{"formula": "InBP2", "sg": "#160", "case": "(11-20) surface, 7.4 Å thick", "xc": "LDA", "E_vac − E_VBM [eV]": 5.22}
{"formula": "wurtzite magnesium monoxide", "case": "(10-10) surface, 5.7 Å thick", "xc": "PBEsol", "E_vac − E_VBM [eV]": 5.62, "experimental value": "MgO (Fm-3m): ionisation energy 9.1 eV (UPS)"}